At the harmonic transition-state theory on rev-vdW-DF2 level, the surface reaction CH3CH(CH3)OH_ads → CH3C(CH3)OH_ads + H_ads on Ru(0001) with 2.0 × 10¹⁴ cm⁻² of preadsorbed CH2CHCHCH2 (A = 1.02 nm²) (remark: this method missed its lab check on clean surfaces' barriers; any barrier to entering the layer is left out; may be too fast, as any rise to the separated fragments isn't counted) shows a log10 of the reaction probability per collision from the gas (300 °C, if the layer doesn't block it) of -5.5.
At the harmonic transition-state theory on RPBE//rev-vdW-DF2 level, the reaction TiCpCl3* → TiCpCl2* + Cl* on Al-terminated Al3Ti(110) precovered with 5.0 C2H5 per nm² (A = 1.4 nm²) (remark: the program warned about an electronic state; the layer rearranges into a higher form than its reference, and a lower one may exist; may be too fast, as any rise to the separated fragments isn't counted) shows a log10 of the reaction probability per collision from the gas (300 °C, if the layer doesn't block it) of -18.4.
According to harmonic transition-state theory on RPBE//rev-vdW-DF2, the reaction NiCp(NO)* → Ni(Cp)* + NO* on Ni-terminated δ-Ni2Si(100) (axes b < a < c) precovered with 2.9 N(CH3)2 per nm² (1.05 nm² cell) (remark: the barrier may be too high, as the path starts above the reactants' lowest state; the layer rearranges into a higher form than its reference, and a lower one may exist; may be too fast, as any rise to the separated fragments isn't counted) has a log10 of the reaction probability per collision from the gas (300 °C, if the layer doesn't block it) of -13.2.
At the harmonic transition-state theory on RPBE//rev-vdW-DF2 level, the reaction Co(tmeda)Cl2* → CoCl2* + tmeda* on Si-terminated CoSi2(111) precovered with 8.1 H per nm² (1.49 nm² cell, tmeda: tetramethylethylenediamine) (remark: the layer has a lower arrangement that the search missed; may be too fast, as any rise to the separated fragments isn't counted) shows a log10 of the reaction probability per collision from the gas (300 °C, if the layer doesn't block it) of -8.5.
According to harmonic transition-state theory on RPBE//rev-vdW-DF2, the reaction Ir(MeCp)(chd)* → Ir(cyclo[C(CH2)CHCHCHCH])(chd)* + H* on Ir(211) precovered with 5.5 H per nm² (1.82 nm² cell, chd: 1,3-cyclohexadiene) (remark: may be too fast, as any rise to the separated fragments isn't counted) has a log10 of the reaction probability per collision from the gas (300 °C, if the layer doesn't block it) of -9.4.
According to harmonic transition-state theory on r2SCAN+rVV10//rev-vdW-DF2, the reaction Al(EtCp)Cl2* → Al(EtCp)Cl* + Cl* on Al-terminated NiAl(100) (remark: the same calculation in rev-vdW-DF2 missed its lab check on barriers) has a log10 of the reaction probability per collision from the gas (300 °C) of 0.0.
At the harmonic transition-state theory on RPBE//rev-vdW-DF2 level, the surface reaction CH3CH(CH3)OH(ads) → CH3C(CH3)OH(ads) + H(ads) on Cp-covered Rh(111) (1.9 Cp nm⁻²) (A = 1.57 nm²) (remark: any barrier to entering the layer is left out; may be too fast, as any rise to the separated fragments isn't counted) shows a log10 of the reaction probability per collision from the gas (300 °C, if the layer doesn't block it) of -14.1.
At the harmonic transition-state theory on r2SCAN+rVV10//rev-vdW-DF2 level, MoF5* → MoF4* + F* on Mo(110) already carrying 10.7 × 10¹⁴ O adatoms/cm² (A = 1.12 nm²) (remark: the same calculation in rev-vdW-DF2 missed its lab check on clean surfaces' barriers; the layer has a lower arrangement that the search missed; the barrier may be too high, as the path starts above the reactants' lowest state; the layer rearranges into a higher form than its reference, and a lower one may exist; may be too fast, as any rise to the separated fragments isn't counted) shows a log10 of the reaction probability per collision from the gas (300 °C, if the layer doesn't block it) of 0.0.
At the harmonic transition-state theory on RPBE//rev-vdW-DF2 level, MoF5* → MoF4* + F* on Mo-precovered, Si-terminated tetragonal MoSi2(112) (19.4 Mo/nm²) (A = 1.24 nm²) (remark: the surface itself rearranges; the barrier may be far too high, as the top wasn't joined to the reactant; no saddle, as the path falls straight to the products; may be too fast, as any rise to the separated fragments isn't counted; further bonds break past the saddle) shows a log10 of the reaction probability per collision from the gas (300 °C) of 0.0.
According to harmonic transition-state theory on optB88-vdW//rev-vdW-DF2, the elementary step SiH3Cl* → SiH2Cl* + H* on the Si termination of TaSi2(10-12) at 6.5 nm⁻² I precoverage (A = 1.53 nm²) (remark: the same calculation in rev-vdW-DF2 missed its lab check on clean surfaces' barriers; the barrier may be far too high, as the path may not begin at the reactant's lowest pose; the surface itself rearranges; the layer rearranges into a higher form than its reference, and a lower one may exist; the search may have missed a lower arrangement of the layer; getting through the layer probably has a higher barrier) has a log10 of the reaction probability per collision from the gas (300 °C, if the layer doesn't block it) of -12.0.
According to harmonic transition-state theory on optB88-vdW//rev-vdW-DF2, the bond scission step AlH(CH3)2* → Al(CH3)2* + H* on the Al/Co-terminated (110) facet of CoAl decorated with Al adatoms at 14.3 nm⁻² (A = 0.91 nm²) (remark: the same calculation in rev-vdW-DF2 missed its lab check on clean surfaces' barriers) has a log10 of the reaction probability per collision from the gas (300 °C) of 0.0.
At the harmonic transition-state theory on RPBE//rev-vdW-DF2 level, the reaction SiH2I2* → SiHI2* + H* on Si-terminated NbSi2(10-12) precovered with 7.8 CH3 per nm² (1.53 nm² cell) (remark: the surface itself rearranges; the layer rearranges into a higher form than its reference, and a lower one may exist; may include a further rebuilding of the surface; any barrier to entering the layer is left out) shows a log10 of the reaction probability per collision from the gas (300 °C, if the layer doesn't block it) of -25.3.
At the harmonic transition-state theory on r2SCAN+rVV10//rev-vdW-DF2 level, the reaction Pt(CH2CHCH2)2* → Pt(CH2CHCH2)(CH2CHCH)* + H* on Si-terminated PtSi(011) (axes b < a < c) precovered with 3.8 CH2CHCH2 per nm² (1.58 nm² cell) (remark: the same calculation in rev-vdW-DF2 missed its lab check on clean surfaces' barriers; the layer rearranges into a higher form than its reference, and a lower one may exist; any barrier to entering the layer is left out; may be too fast, as any rise to the separated fragments isn't counted) shows a log10 of the reaction probability per collision from the gas (300 °C, if the layer doesn't block it) of 0.0.
At the harmonic transition-state theory on RPBE//rev-vdW-DF2 level, the reaction Ta(CH3)3Cl2* → Ta(CH3)3Cl* + Cl* on Al-terminated Al3Ta(110) precovered with 17.9 Ta per nm² (1.4 nm² cell) (remark: may be too fast, as any rise to the separated fragments isn't counted) shows a log10 of the reaction probability per collision from the gas (300 °C) of 0.0.
At the harmonic transition-state theory on rev-vdW-DF2 level, the reaction SiH2I2* → SiHI2* + H* on Si-terminated tetragonal WSi2(112) precovered with 6.4 CH per nm² (1.24 nm² cell) (remark: this method missed its lab check on clean surfaces' barriers; the surface itself rearranges; the layer rearranges into a higher form than its reference, and a lower one may exist; any barrier to entering the layer is left out; the saddle is mainly another motion than the bond's breaking) shows a log10 of the reaction probability per collision from the gas (300 °C, if the layer doesn't block it) of -4.8.
At the harmonic transition-state theory on r2SCAN+rVV10//rev-vdW-DF2 level, the reaction AlCl3* → AlCl2* + Cl* on Al-terminated γ-TiAl(110) precovered with 8.8 Cl per nm² (A = 1.37 nm²) (remark: the same calculation in rev-vdW-DF2 missed its lab check on clean surfaces' barriers; the layer has a lower arrangement that the search missed; the surface itself rearranges; the layer rearranges into a higher form than its reference, and a lower one may exist; the search may have missed a lower arrangement of the layer; may include a further rebuilding of the surface; the layer is metastable; only an estimate, as no saddle converged; the slab's lower magnetic state isn't used; may be too fast, as any rise to the separated fragments isn't counted) shows a log10 of the reaction probability per collision from the gas (300 °C, if the layer doesn't block it) of -6.7.